Calculated properties

rVV10 run on monoclinic C2H4P4 in Cc, no. 9, at a pressure of 3 GPa finished: electron effective mass = 0.56 m_e